{"formula": "InGa₄AlN₆", "sg": "Cm, #8", "xc": "PET-OMat-S (machine-learned potential)", "K0 [GPa]": 160}
{"formula": "iridium oxide", "sg": "Fm-3m, #225", "case": "on the lattice of HfO2", "xc": "SevenNet-0 (machine-learned potential)", "K0 [GPa]": 207}